DFT results

When amorphous cobalt-iron-boron (44 at.% Co, 33 at.% Fe and 23 at.% B) is calculated with r2SCAN (remark: a learned potential made the glass), the material density is 7.84 g/cm³.
We ran r²SCAN+rVV10 on a-Ta20.6Hf6.5Nb2.4O70.5 (remark: a learned potential made the glass) and found that its phonon heat capacity C_v(100 K) in the harmonic approximation is 0.130 J g⁻¹ K⁻¹, its phonon heat capacity C_v(150 K) in the harmonic approximation is 0.189 J g⁻¹ K⁻¹, its phonon heat capacity C_v(200 K) in the harmonic approximation is 0.235 J g⁻¹ K⁻¹, its phonon heat capacity C_v(250 K) in the harmonic approximation is 0.270 J g⁻¹ K⁻¹, its phonon heat capacity C_v(300 K) in the harmonic approximation is 0.296 J g⁻¹ K⁻¹ and its phonon heat capacity C_v(400 K) in the harmonic approximation is 0.331 J g⁻¹ K⁻¹.
We ran r²SCAN+rVV10 on amorphous Si31Se64Te5 (remark: a learned potential made the glass) and found that its high-frequency relative permittivity (ε_∞) is 4.76 and its zero-frequency dielectric constant is 6.19.
We ran r²SCAN+rVV10 on amorphous Zr50Bi39Nb11 oxide (remark: a learned potential made the glass) and found that its high-frequency relative permittivity (ε_∞) is 5.05 and its zero-frequency dielectric constant is 28.4.
When a-Zr23.1Ba6.8Ti5.7O64.4 is calculated with r²SCAN+rVV10 (remark: a learned potential made the glass; this method failed its lab check; its conductivities tend to be low), the Allen-Feldman thermal conductivity at 600 K is 0.953 W m⁻¹ K⁻¹.
We ran r²SCAN+rVV10 on a-In37.6Ge2O60.4 (remark: a learned potential made the glass) and found that its average Ge Born effective charge Z* is 3.49 e, its average In Born effective charge Z* is 3.25 e and its average O Born effective charge Z* is -2.15 e.
When a-Zn27W7.9Ge4.8O60.3 is calculated with r²SCAN+rVV10 (remark: a learned potential made the glass), the phonon heat capacity C_v(500 K) in the harmonic approximation is 0.490 J g⁻¹ K⁻¹ and the phonon heat capacity C_v(600 K) in the harmonic approximation is 0.506 J g⁻¹ K⁻¹.
When a-Ta26Nb2.6O71.4 is calculated with r2SCAN (remark: a learned potential made the glass), the zero-frequency dielectric constant is 18.926.
When amorphous W65Si35 is calculated with r2SCAN (remark: a learned potential made the glass), the DC electrical resistivity at room temperature in the Kubo–Greenwood formalism is 172 μΩ cm.
When amorphous germanium-arsenic-tellurium-selenium (30 at.% Ge, 30 at.% As, 28 at.% Te and 12 at.% Se) is calculated with r²SCAN with HSE06's shift (remark: a learned potential made the glass), the n at 1550 nm is 4.104.
We ran r²SCAN+rVV10 on a-Zr20.6Al13.1Ti1.8O64.5 (remark: a learned potential made the glass; this method failed its lab check; its conductivities tend to be low) and found that its Allen-Feldman thermal conductivity at 100 K is 0.482 W m⁻¹ K⁻¹, its Allen-Feldman thermal conductivity at 150 K is 0.711 W m⁻¹ K⁻¹, its Allen-Feldman thermal conductivity at 200 K is 0.881 W m⁻¹ K⁻¹, its Allen-Feldman thermal conductivity at 250 K is 1.00 W m⁻¹ K⁻¹, its Allen-Feldman thermal conductivity at 400 K is 1.20 W m⁻¹ K⁻¹ and its Allen-Feldman thermal conductivity at 500 K is 1.27 W m⁻¹ K⁻¹.
When a-Al21.9Hf9.5Si8.4O43.4N16.9 is calculated with r²SCAN+rVV10 (remark: a learned potential made the glass; this method failed its lab check; its conductivities tend to be low), the Allen-Feldman thermal conductivity at room temperature is 0.920 W m⁻¹ K⁻¹ and the thermal diffusivity α at room temperature is 0.403 mm²/s.